DFT results

| formula | symmetry | case | theory | result |
|---|---|---|---|---|
| Ir | Fm-3m | interstitial carbon paired with off-centre substitutional oxygen on the iridium site, supercell: 108 sites, separation: 1.30 Å, shared host neighbors: none, Ir neighbors: 4 for C, 8 for O | DFT-r2SCAN | off-center displacement of O 0.35 Å |
| AlNi | Pm-3m | O_Ni–O_Ni pair (both O atoms off-center), CsCl-type, 108-site supercell, O–O separation 2.36 Å, lattice-site separation 2.86 Å, 2 common host neighbors, one O coordinated to 4 Al, the other to 4 Al and 1 Ni | DFT-r2SCAN | shortest of the 2 different O off-centering distances d_off 1.14 Å; distance of oxygen from its nominal lattice position (greatest of 2 distinct values) 1.31 Å |